Calculated properties

tetragonal W4Mo3 (space group I4/mmm) by DFT (r2SCAN) -> magnetic moment 0.00 μB/atom
Zn3BeTe4 (space group P-43m) by r2SCAN+rVV10 -> magnetic moment 0.00 μB/atom